Computed values

Sr-Mg-Ag-In compound SrMgAg2In2 [P-3m1, no. 164], shear strain of +3% between the [1-100] and [0001] directions
functional: r2SCAN+SOC
DOS near E_F (about ±0.2 eV): 0.394 states/eV per atom
strain energy E_s: 1.168 meV/atom
shearing stress (τ): 0.515 GPa

Nb2Ag [I4/mcm], on the lattice of Nb2Pd
functional: PBEsol
intraband plasma frequency ω_p (isotropic average): 3.745 eV
ω_p (basal plane): 3.766 eV
c-axis Drude plasma frequency: 3.704 eV
(ρλ)_avg over directions: 11.82 10⁻¹⁶ Ω m²
basal-plane resistivity scaling figure of merit (ρ_0λ): 11.71 10⁻¹⁶ Ω m²
ρ_0λ along c: 12.06 10⁻¹⁶ Ω m²

Au-Pd compound Au3Pd [Fmmm, no. 69]
functional: vdW-DF-cx
calculated band gap: 0.00 eV

Mg6Ga3Si2Ge [C2, no. 5]
functional: PET-OMat-S (machine-learned potential)
S-wave velocity of the polycrystalline material: 2.644 km/s
Debye temperature from elastic constants: 325.6 K

beryllium mercury sulfide BeHgS2 [R3m, no. 160]
functional: PET-MAD-S 1.6 (machine-learned potential)
Voigt–Reuss–Hill shear modulus: 29.95 GPa
polycrystalline Young's modulus (Hill): 78.31 GPa
polycrystalline Poisson's ratio ν (Hill average): 0.307
aggregate compressional wave velocity V_P: 4.314 km/s
S-wave velocity of the polycrystalline material: 2.275 km/s
Debye temperature from elastic constants: 280.7 K

zirconium bismuth selenide ZrBiSe [C2/m, no. 12]
functional: r2SCAN
a-axis length: 7.028 Å
b: 13.26 Å
lattice parameter c: 3.862 Å
ρ_calc: 8.368 g/cm^3
average nearest-neighbour interatomic distance: 2.777 Å
average nearest-neighbor distance around Bi (CN = 6): 3.049 Å

Pt-Cu-Ni compound Pt2Cu5Ni [I4/mmm, no. 139]
functional: MACE-MPA-0 (machine-learned potential)
S-wave velocity of the polycrystalline material: 2.193 km/s
Debye temperature from elastic constants: 312.9 K

Hf2MoN3 [Immm]
functional: HSE03+SOC
calculated band gap: 0.00 eV